First-principles data

GGA-PBEsol run on CuMn₄C₂As (P6̄m2, no. 187) finished: wavenumber of the lowest-lying optical phonon at the Brillouin zone centre (negative if imaginary) = 82.83 cm^-1
PET-OMat-S (machine-learned potential) run on Al₂Cu₂IrAg (Fmm2, no. 42) finished: average volume per atom = 15.2 Å³ per atom